Calculated properties

Cl1 Sb1 Se1 [C2/m], 2D form, 4-layer
functional: rVV10
effective mass of electrons: 0.26 m_e

S2 Si1 Te3 Y6 [C2/m], V(S)× center, calculated in a cell of 36 atoms
functional: r²SCAN
near-Fermi-level density of states (DOS, window half-width ≈ 0.4 eV): 0.399 states/eV per atom

Cr9 W4 [R3̄m]
functional: r2SCAN+rVV10
volume: 12.8 A^3/atom

Cu1 La1 Pd1 Sn2 (010) [P2₁/m], film thickness 8.9 Å
functional: HSE
vacuum work function: 4.10 eV